formula  space group  theory  result
C6H3N2SBr  P-1, triclinic  r²SCAN+rVV10  ΔEf 0.12 eV/atom
Li4Mg2PbSn  P-4m2, tetragonal  r²SCAN  ΔEf -0.37 eV/atom
YW2MoO8  P2/c  r²SCAN+U  avg. Bader vol. (Y) 12.2 Å³; avg. Bader vol. (W) 9.9 Å³; avg. Bader vol. (Mo) 12.7 Å³; avg. Bader vol. (O) 12.9 Å³
SrPd3Au9  C2/m, monoclinic  r²SCAN  ΔEf -0.27 eV/atom